When Nb1 Pt1 Ta4 in Amm2 is calculated with MACE-MPA-0 (machine-learned potential), the E_form is -0.25 eV atom⁻¹.
We ran DFT (PBEsol) on Cr1 Cs4 S2 Se2 in C2 and found that its E_form is -0.98 eV atom⁻¹.
When S2 Se6 Sn1 Ti1 Zr2 in P1 is calculated with DFT-LDA (remark: doubtful: it includes the strain energy of another functional's geometry), the E_form is -1.05 eV atom⁻¹.
When Sc2C in P-3m1 is calculated with DFT (PBEsol), the E_form is -0.47 eV atom⁻¹.